Simulation summary

* TlInS2-III (P63/mmc): r²SCAN shear modulus 25 GPa, Young's modulus 65 GPa
* NaTiSe2 (R-3m, No. 166): r²SCAN shear modulus 34 GPa, Young's modulus 83 GPa
* Be2GeSiP4 (I-4): r²SCAN shear modulus 73 GPa, Young's modulus 175 GPa
* Ti10Si3As3 (P-62m): r²SCAN shear modulus 74 GPa, Young's modulus 188 GPa
* Ba3SnRuO7 (Cmcm): r²SCAN shear modulus 63 GPa, Young's modulus 163 GPa
* LiBiF4 (I41/a): r²SCAN shear modulus 27 GPa, Young's modulus 72 GPa
* Fe6Si2B (P-62m, No. 189): r²SCAN shear modulus 105 GPa, Young's modulus 270 GPa
* SrW2O6 (C2/m, No. 12): r²SCAN shear modulus 50 GPa, Young's modulus 131 GPa
* spinel CdCr2Se4 (Fd-3m, No. 227): r²SCAN shear modulus 28 GPa, Young's modulus 75 GPa
* Ti2InC (P63/mmc, No. 194): r²SCAN shear modulus 107 GPa, Young's modulus 254 GPa
* Sr3SnI2 (Immm): r²SCAN shear modulus 13 GPa, Young's modulus 32 GPa
* hexagonal InGaO3 (P63/mmc, No. 194): r²SCAN shear modulus 83.1 GPa, Young's modulus 219 GPa
* MnNbOF5·4H2O (P21, No. 4): r2SCAN+U+rVV10 shear modulus 16 GPa, Young's modulus 37 GPa
* FeMoO4 (P-1, No. 2): r²SCAN shear modulus 32 GPa, Young's modulus 85 GPa
* ZrNi3Ga2 (P63/mmc, No. 194): r²SCAN shear modulus 73 GPa, Young's modulus 191 GPa
* ZnIn2SnO6 (R3, No. 146): r²SCAN shear modulus 69 GPa, Young's modulus 184 GPa
* BaGdPd2P2 (P63/mmc, No. 194): r²SCAN shear modulus 39.2 GPa, Young's modulus 103 GPa
* BaSrInSbO6 (F-43m): r²SCAN shear modulus 88 GPa, Young's modulus 221 GPa
* Mn2V3O8 (Pca21, No. 29): r2SCAN+U shear modulus 47 GPa, Young's modulus 128 GPa
* Sm2O2Se (P-3m1, No. 164): r²SCAN shear modulus 62 GPa, Young's modulus 157 GPa
* BaSr4O5 (R-3m, No. 166): r2SCAN+U shear modulus 54 GPa, Young's modulus 134 GPa
* antifluorite Na2S (Fm-3m, No. 225): r2SCAN+rVV10 shear modulus 20 GPa, Young's modulus 49 GPa
* Ga2SnTe (I-42d, No. 122): r²SCAN shear modulus 26 GPa, Young's modulus 66 GPa
* Y2AsS (R-3m, No. 166): r²SCAN shear modulus 58.8 GPa, Young's modulus 144 GPa
* Al2Zr5N3 (R-3m, No. 166): r²SCAN shear modulus 115 GPa, Young's modulus 279 GPa
* Cs2MgH4 (I4/mmm, No. 139): r²SCAN shear modulus 12 GPa, Young's modulus 29 GPa
* Al2Si2O7 (C2/c, No. 15): r2SCAN+rVV10 shear modulus 88 GPa, Young's modulus 221 GPa
* LaTh3Bi4 (Cmmm, No. 65): r²SCAN shear modulus 32 GPa, Young's modulus 83 GPa
* CsH2AsO4 (Fdd2): r2SCAN+rVV10 shear modulus 9 GPa, Young's modulus 25 GPa
* Nb2Cu2Be15 (R-3m, No. 166): r²SCAN shear modulus 142 GPa, Young's modulus 325 GPa
* BaY2O2 (I4/mmm): r²SCAN shear modulus 18 GPa, Young's modulus 47 GPa
* rock-salt ScSb: r²SCAN shear modulus 41 GPa, Young's modulus 103 GPa